{"formula": "pristine (001) surface of β-Mo2N", "case": "ordered monolayer of the carboxylic acid C19H38O2 (R-COOH → RCOO* + ½ H2, R = octadecyl), Γ = 3.69 molecules nm⁻², 2/cell", "xc": "rev-vdW-DF2", "remark": "this kind of calculation missed its lab check; r2SCAN+rVV10's magnetism here may be an artefact; such changes were mostly too negative", "work-function modification Δϕ due to the coating [eV]": -0.91}
{"formula": "unpassivated (0001) face of hexagonal La2O3", "case": "ordered monolayer of the phosphonic acid C12H27O3P (R-PO(OH)2 → RPO3H* + H*, R = dodecyl, H* on a surface anion), Γ = 3.74 molecules nm⁻², 2/cell", "xc": "BEEF-vdW on rev-vdW-DF2 geometries", "remark": "this kind of calculation missed its lab check; such changes were mostly too negative; protons moved, so the layer isn't quite the equation's product; includes a rearrangement of the surface", "work function shift relative to the uncoated surface, from the vacuum potential step in the absence of band bending [eV]": -0.10}
{"formula": "clean wurtzite ZnO(10-10) slab", "case": "ordered monolayer of the sulfonic acid C6H6O3S (R-SO3H → RSO3* + H*, R = phenyl, H* on a surface anion), Γ = 2.98 molecules nm⁻², 1/cell", "xc": "BEEF-vdW on rev-vdW-DF2 geometries", "remark": "this kind of calculation missed its lab check; such changes were mostly too negative", "work function shift relative to the uncoated surface, from the vacuum potential step in the absence of band bending [eV]": -0.63}
{"formula": "adsorbate-free AlN(10-10)", "case": "ordered monolayer of the carboxylic acid C12H22O2 (R-COOH → RCOO* + H*, R = undec-10-enyl, H* on a surface anion), Γ = 2.59 molecules nm⁻², 2/cell", "xc": "r²SCAN+rVV10 on rev-vdW-DF2 geometries", "remark": "this kind of calculation missed its lab check; such changes were mostly too negative", "work function shift relative to the uncoated surface, from the vacuum potential step in the absence of band bending [eV]": -1.19}
{"formula": "adsorbate-free TiN(100)", "case": "ordered monolayer of the carboxylic acid C8H8O2 (R-COOH → RCOO* + ½ H2, R = benzyl), Γ = 3.2 molecules nm⁻², 2/cell", "xc": "BEEF-vdW on rev-vdW-DF2 geometries", "remark": "this kind of calculation missed its lab check; such changes were mostly too negative", "work-function modification Δϕ due to the coating [eV]": 0.38}
{"formula": "adsorbate-free ZrN(100)", "case": "ordered monolayer of the phosphonic acid C6H7O3P (R-PO(OH)2 → RPO3H* + ½ H2, R = phenyl), Γ = 3.82 molecules nm⁻², 2/cell", "xc": "r²SCAN+rVV10 on rev-vdW-DF2 geometries", "remark": "this kind of calculation missed its lab check; such changes were mostly too negative", "work-function modification Δϕ due to the coating [eV]": 0.11}
{"formula": "adsorbate-free NiAl(110)", "case": "ordered monolayer of the carboxylic acid C13H23F3O2 (R-COOH → RCOO* + ½ H2, R = 12,12,12-trifluorododecyl), Γ = 3.46 molecules nm⁻², 2/cell", "xc": "r²SCAN+rVV10 on rev-vdW-DF2 geometries", "remark": "this kind of calculation missed its lab check; such changes were mostly too negative", "work-function modification Δϕ due to the coating [eV]": -1.08}
{"formula": "pristine (0001) facet of Ti", "case": "ordered monolayer of the thiol C10H5F17S (R-SH → RS* + ½ H2, R = 1H,1H,2H,2H-perfluorodecyl), Γ = 2.25 molecules nm⁻², 1/cell", "xc": "BEEF-vdW on rev-vdW-DF2 geometries", "remark": "this kind of calculation missed its lab check; r2SCAN+rVV10's magnetism here may be an artefact; such changes were mostly too negative; without spin, though the layer may be magnetic", "work-function modification Δϕ due to the coating [eV]": -0.68}
{"formula": "clean alpha-Al2O3 (1-102)", "case": "ordered monolayer of the phosphonic acid C4H11O3P (R-PO(OH)2 → RPO3H* + H*, R = butyl, H* on a surface anion), Γ = 4.11 molecules nm⁻², 1/cell", "xc": "BEEF-vdW on rev-vdW-DF2 geometries", "remark": "this kind of calculation missed its lab check; such changes were mostly too negative", "work function shift relative to the uncoated surface, from the vacuum potential step in the absence of band bending [eV]": -1.11}
{"formula": "pristine (111) facet of Au", "case": "ordered monolayer of the phosphonic acid C6H7O3P (R-PO(OH)2 → RPO3* + H2, R = phenyl), Γ = 3.43 molecules nm⁻², 1/cell", "xc": "optB88-vdW on rev-vdW-DF2 geometries", "remark": "this kind of calculation missed its lab check; such changes were mostly too negative; noisy by about 0.05 eV; without the herringbone reconstruction", "work-function modification Δϕ due to the coating [eV]": -0.21}
{"formula": "bare Al(111)", "case": "ordered monolayer of the carboxylic acid C19H38O2 (R-COOH → RCOO* + ½ H2, R = octadecyl), 3.63 molecules per nm², 1 per cell", "xc": "optB88-vdW on rev-vdW-DF2 geometries", "remark": "this kind of calculation missed its lab check; such changes were mostly too negative; noisy by about 0.05 eV; a thicker slab binds a little more weakly", "work-function modification Δϕ due to the coating [eV]": -1.64}
{"formula": "pristine (111) facet of Ir", "case": "ordered monolayer of the carboxylic acid C11H5F17O2 (R-COOH → RCOO* + ½ H2, R = 1H,1H,2H,2H-perfluorodecyl), Γ = 2.62 molecules nm⁻², 1/cell", "xc": "rev-vdW-DF2", "remark": "this kind of calculation missed its lab check; such changes were mostly too negative", "work-function modification Δϕ due to the coating [eV]": -1.03}
{"formula": "H-terminated Si(110) (one H per surface Si atom)", "case": "ordered monolayer of the alkyne C12H5F17 (Si-H* + R-C≡CH → Si-CH=CHR*, R = 1H,1H,2H,2H-perfluorodecyl), Γ = 3.19 molecules nm⁻², 2/cell", "xc": "optB88-vdW on rev-vdW-DF2 geometries", "remark": "this kind of calculation missed its lab check; such changes were mostly too negative", "work function shift relative to the uncoated surface, from the vacuum potential step in the absence of band bending [eV]": 0.28}
{"formula": "unmodified ZrO2(001) in the monoclinic phase", "case": "ordered monolayer of the alcohol C12H26O (R-OH → RO* + H*, R = dodecyl, H* on a surface anion), Γ = 2.48 molecules nm⁻², 2/cell", "xc": "optB88-vdW on rev-vdW-DF2 geometries", "remark": "this kind of calculation missed its lab check; such changes were mostly too negative; the surface may rebuild to a lower form; includes a rearrangement of the surface", "work function shift relative to the uncoated surface, from the vacuum potential step in the absence of band bending [eV]": -0.84}
{"formula": "α-quartz SiO2(10-10) with 7.6 vicinal silanols per nm²", "case": "ordered monolayer of the silanetriol C8H20O3Si (O-H* + R-Si(OH)3 → O-Si(OH)2R* + H2O, R = octyl), Γ = 3.82 molecules nm⁻², 1/cell", "xc": "r²SCAN+rVV10 on rev-vdW-DF2 geometries", "remark": "this kind of calculation missed its lab check; such changes were mostly too negative; the silanes aren't cross-linked", "work function shift relative to the uncoated surface, from the vacuum potential step in the absence of band bending [eV]": -0.33}
{"formula": "pristine (0001) facet of Co", "case": "ordered monolayer of the alcohol C18H38O (R-OH → RO* + ½ H2, R = octadecyl), Γ = 5.44 molecules nm⁻², 2/cell", "xc": "r²SCAN+rVV10 on rev-vdW-DF2 geometries", "remark": "this kind of calculation missed its lab check; such changes were mostly too negative", "work-function modification Δϕ due to the coating [eV]": -2.13}
{"formula": "bare Ag(111)", "case": "ordered monolayer of the phosphonic acid C12H24F3O3P (R-PO(OH)2 → RPO3H* + ½ H2, R = 12,12,12-trifluorododecyl), 3.97 molecules per nm², 2 per cell", "xc": "optB88-vdW on rev-vdW-DF2 geometries", "remark": "this kind of calculation missed its lab check; such changes were mostly too negative; noisy by about 0.05 eV", "work-function modification Δϕ due to the coating [eV]": 0.66}
{"formula": "bare rutile SnO2(110)", "case": "ordered monolayer of the carboxylic acid C7H6O2 (R-COOH → RCOO* + H*, R = phenyl, H* on a surface anion), Γ = 2.33 molecules nm⁻², 1/cell", "xc": "optB88-vdW on rev-vdW-DF2 geometries", "remark": "this kind of calculation missed its lab check; sensitive to the slab's thickness; such changes were mostly too negative", "work function shift relative to the uncoated surface, from the vacuum potential step in the absence of band bending [eV]": -2.48}
{"formula": "bare tetragonal SrTiO3(001), SrO-ended", "case": "ordered monolayer of the amine C12H27N (R-NH2 → RNH2*, R = dodecyl), 4.95 molecules per nm², 3 per cell", "xc": "BEEF-vdW on rev-vdW-DF2 geometries", "remark": "this kind of calculation missed its lab check; such changes were mostly too negative", "work function shift relative to the uncoated surface, from the vacuum potential step in the absence of band bending [eV]": -0.44}
{"formula": "bare (101)-oriented anatase TiO2 substrate", "case": "ordered monolayer of the thiol C6HF5S (R-SH → RS* + H*, R = pentafluorophenyl, H* on a surface anion), Γ = 2.58 molecules nm⁻², 1/cell", "xc": "r²SCAN+rVV10 on rev-vdW-DF2 geometries", "remark": "this kind of calculation missed its lab check; such changes were mostly too negative", "work function shift relative to the uncoated surface, from the vacuum potential step in the absence of band bending [eV]": 0.42}
{"formula": "pristine (110) facet of Ta", "case": "ordered monolayer of the carboxylic acid C7H6O2 (R-COOH → RCOO* + ½ H2, R = phenyl), Γ = 5.21 molecules nm⁻², 2/cell", "xc": "optB88-vdW on rev-vdW-DF2 geometries", "remark": "this kind of calculation missed its lab check; such changes were mostly too negative; noisy by about 0.05 eV; a carboxylate has bent over, and binds through its carbon too", "work-function modification Δϕ due to the coating [eV]": -1.21}
{"formula": "pristine (111) facet of Pt", "case": "ordered monolayer of the carboxylic acid C9H18O2 (R-COOH → RCOO* + ½ H2, R = octyl), Γ = 4.28 molecules nm⁻², 2/cell", "xc": "BEEF-vdW on rev-vdW-DF2 geometries", "remark": "this kind of calculation missed its lab check; such changes were mostly too negative", "work-function modification Δϕ due to the coating [eV]": -1.88}
{"formula": "pristine (110) facet of Cu", "case": "ordered monolayer of the thiol C12H26S (R-SH → RS* + ½ H2, R = dodecyl), Γ = 4.46 molecules nm⁻², 2/cell", "xc": "r²SCAN+rVV10 on rev-vdW-DF2 geometries", "remark": "this kind of calculation missed its lab check; without the metal adatoms that real thiolates bind; such changes were mostly too negative; a thicker slab binds a little more weakly", "work-function modification Δϕ due to the coating [eV]": -0.69}
{"formula": "pristine (111) facet of Ni", "case": "ordered monolayer of the alkyne C10H18 (R-C≡CH → RCC* + ½ H2, R = octyl), Γ = 5.5 molecules nm⁻², 2/cell", "xc": "r²SCAN+rVV10 on rev-vdW-DF2 geometries", "remark": "this kind of calculation missed its lab check; such changes were mostly too negative", "work-function modification Δϕ due to the coating [eV]": -1.28}
{"formula": "4H-SiC(0001):OH, with a 1:1 ratio of OH to top-layer Si atoms", "case": "ordered monolayer of the aminosilane C10H16F9NSi (O-H* + R-SiMe2(NMe2) → O-SiMe2R* + HNMe2, R = 1H,1H,2H,2H-perfluorohexyl), Γ = 2.44 molecules nm⁻², 1/cell", "xc": "optB88-vdW on rev-vdW-DF2 geometries", "remark": "this kind of calculation missed its lab check; on the hexagonally stacked one of this polytype's two terraces; such changes were mostly too negative; the uncoated slab has two close forms, which differ in work function", "work function shift relative to the uncoated surface, from the vacuum potential step in the absence of band bending [eV]": 0.92}
{"formula": "clean tetragonal W2N(001) with the β-Mo2N structure", "case": "ordered monolayer of the thiol C4H10S (R-SH → RS* + ½ H2, R = butyl), Γ = 3.64 molecules nm⁻², 2/cell", "xc": "BEEF-vdW on rev-vdW-DF2 geometries", "remark": "this kind of calculation missed its lab check; such changes were mostly too negative", "work-function modification Δϕ due to the coating [eV]": -0.77}
{"formula": "pristine (111) facet of Rh", "case": "ordered monolayer of the alkyne C14H26 (R-C≡CH → RCC* + ½ H2, R = dodecyl), Γ = 4.02 molecules nm⁻², 1/cell", "xc": "optB88-vdW on rev-vdW-DF2 geometries", "remark": "this kind of calculation missed its lab check; such changes were mostly too negative; noisy by about 0.05 eV", "work-function modification Δϕ due to the coating [eV]": -1.46}
{"formula": "adsorbate-free RuAl(110)", "case": "ordered monolayer of the phosphonic acid C11H26NO3P (R-PO(OH)2 → RPO3H* + ½ H2, R = 11-aminoundecyl), Γ = 3.19 molecules nm⁻², 2/cell", "xc": "BEEF-vdW on rev-vdW-DF2 geometries", "remark": "this kind of calculation missed its lab check; r2SCAN+rVV10's magnetism here may be an artefact; such changes were mostly too negative", "work-function modification Δϕ due to the coating [eV]": -1.63}
{"formula": "bare WC(0001), ending in W", "case": "ordered monolayer of the amine C18H39N (R-NH2 → RNH2*, R = octadecyl), Γ = 4.55 molecules nm⁻², 1/cell", "xc": "optB88-vdW on rev-vdW-DF2 geometries", "remark": "this kind of calculation missed its lab check; such changes were mostly too negative; noisy by about 0.05 eV", "work-function modification Δϕ due to the coating [eV]": -2.82}
{"formula": "adsorbate-free GaN(10-10)", "case": "ordered monolayer of the alcohol C8H18O (R-OH → RO* + H*, R = octyl, H* on a surface anion), Γ = 2.43 molecules nm⁻², 2/cell", "xc": "BEEF-vdW on rev-vdW-DF2 geometries", "remark": "this kind of calculation missed its lab check; such changes were mostly too negative", "work function shift relative to the uncoated surface, from the vacuum potential step in the absence of band bending [eV]": -0.20}
{"formula": "pristine (110) facet of Mo", "case": "ordered monolayer of the thiol C7H8S (R-SH → RS* + ½ H2, R = benzyl), Γ = 3.58 molecules nm⁻², 1/cell", "xc": "optB88-vdW on rev-vdW-DF2 geometries", "remark": "this kind of calculation missed its lab check; such changes were mostly too negative; noisy by about 0.05 eV", "work-function modification Δϕ due to the coating [eV]": -1.52}
{"formula": "pristine (110) facet of W", "case": "ordered monolayer of the phosphonic acid C11H26NO3P (R-PO(OH)2 → RPO3H* + ½ H2, R = 11-aminoundecyl), Γ = 3.54 molecules nm⁻², 1/cell", "xc": "rev-vdW-DF2", "remark": "this kind of calculation missed its lab check; such changes were mostly too negative", "work-function modification Δϕ due to the coating [eV]": -2.66}